Calculated properties

According to PBEsol, the (100) surface of In₂GaAlTe₄ [I4̄2m, tetragonal] (film thickness 16.6 Å) has a WF of 4.8 eV.
According to r2SCAN+rVV10, the (110) surface of K₂NiO₂ [I4/mmm, tetragonal] (film thickness 8.3 Å) has an ionisation energy of 4.3 eV.
At the r2SCAN level, the neutral point defect v_Zr (site 1 of 2) in Hf₄Zr₃C₇ [R3̄m, rhombohedral] (42-atom simulation cell) shows a near-Fermi-level density of states (DOS, window half-width ≈ 0.4 eV) of 0.261 states/eV per atom.
According to r2SCAN+D3(BJ), a nanosheet of PdV₂Te₆ [C2/m, monoclinic] (layer number N = 1) has a mean nearest-neighbour distance of 2.677 Å, an out-of-plane distance between the outermost atoms of 3.706 Å, a unit-cell edge length a of 3.670 Å and a b of 19.60 Å.
At the r2SCAN+rVV10 level, Cd substituting for Ag in Ca4MgAg [P4/mmm] (1 in 4) shows a near-Fermi-level density of states (DOS, window half-width ≈ 0.4 eV) of 0.851 states/eV per atom.
According to HSE06, Sr₄RuFe₃O₁₂ [P4/mmm, tetragonal] (remark: doubtful: the cells may be in different spin or electronic states, so their differences needn't come from the stated change) has a near-Fermi-level density of states (DOS, window half-width ≈ 0.4 eV) of 0.027 states/eV per atom, a spin polarisation in the vicinity of the Fermi level of 59.91 % and a largest local magnetic moment (spin contribution) of 4.048 Bohr magnetons.
According to SCAN, the point defect Pd_Pt (site 1 of 3) in Zr₃Pt₄ [R3̄, rhombohedral] (site fraction 1/16) (remark: doubtful: it includes the strain energy of another functional's geometry) has a substitution energy of 0.7 eV.
At the r2SCAN level, the point defect In_Ga in Sc₂ZnGa [P4/mmm, tetragonal] (site fraction 1/8) shows a unit-cell edge length a of 4.724 Å, a unit-cell parameter c of 3.358 Å, an average nearest-neighbor distance at the 8-coordinate dopant site of 2.975 Å and a volumetric strain based on volume per atom of 1.332 %.
According to SevenNet-0 (machine-learned potential), BaCaPb [P4/nmm, tetragonal] (remark: doubtful: it relaxed to a cell whose proportions differ from the given one's by over 8%) has an atomic volume of 40 A^3/atom.
At the r2SCAN level, TaNb2Si4Ge2 [P1] shows a K0 of 177 GPa.
At the LDA level, the (001) surface of SrTcO₃ [C2/m, monoclinic] (film thickness 8.2 Å) (remark: doubtful: it includes the strain energy of another functional's geometry) shows a specific surface energy of 1.2 J/m².
According to r2SCAN, the neutral point defect v_Zn in ScZnGaO₄ [R3m, rhombohedral] (28-atom simulation cell) has an average outward displacement of the defect's nearest neighbors of 0.175 Å and a maximum change in position of a host atom of 0.210 Å.
At the HSE06 level, Cu₃Al [P6₃/mmc, hexagonal] shows a calculated bandgap energy of 0.0 eV.
According to r2SCAN, the (101̄0) surface of Zr₂PdAl₃ [P6₃/mmc, hexagonal] (film thickness 4.6 Å) has a mean nearest-neighbour distance of 2.722 Å, a slab thickness between the outermost nuclei of 3.237 Å and a shortest interatomic distance d_min of 2.575 Å.
At the HSE12s level, the (110) surface of Ba₃Pd₂Ge₄ [C2/m, monoclinic] (film thickness 11.9 Å) (remark: doubtful: it includes the strain energy of another functional's geometry) shows a specific surface energy of 0.7 J/m².
At the HSE06 level, the point defect Al_Ge in a sheet of germanium monosulfide (site fraction 1/16) (remark: doubtful) shows an ionisation energy of 5.2 eV.